DFT results

| Formula | Symmetry | Functional | Magnetic moment per atom [μB/atom] |
|---|---|---|---|
| rhombohedral Ti₅CN₄ | R-3m, rhombohedral | DFT (r2SCAN) | 0.0 |
| orthorhombic Ba₅Ga₆O₁₄ | Cmc2₁, orthorhombic | DFT (r2SCAN) | 0.0 |